Simulation summary

Crystal	Symmetry	Case	Theory	Remark	Result
Ti5Sn	Cmmm	(100) surface, 6.0 Å film	PBEsol	-	average DOS within approximately ±0.2 eV of the Fermi level 1.481 states/eV per atom
tetragonal intermetallic CoPtCu (100) surface	#107	5.3 Å thick film	PBEsol+DMFT	-	largest local d moment surviving at long times in the paramagnet 1.717 μ_B; largest instantaneous d-shell magnetic moment 1.928 μ_B; quasiparticle mass renormalization 3.670
trigonal In2GaAl3As6 (indium gallium aluminum arsenide)	#156	indium-site germanium (Ge(In)) (site 2 of 2), on 1 of 8 sublattice sites	r²SCAN	doubtful: the moment doesn't fit the electron count, so bands are partly filled on this k-mesh	total spin moment per cell 0.556 μ_B; largest single-site spin moment (m_max) 0.082 μ_B
tetragonal SrCaTi2O6 (strontium calcium titanium oxide)	#121	(100) face, 8.1 Å thick film	PBEsol	-	surface energy per unit area 1.09 J/m²